formula, case, theory, remark, +2/0 trap level above the silicon valence band edge [eV]
regular Si-Si bond with added O near the SiO2/Si(001) interface (model 3), "z = 1.6 Å into Si, with z = 0 at interface 1", DFT-HSE06, one site in one model; one charge is only metastable; the defect moves or rebonds away from this site; this method missed its lab check, -0.42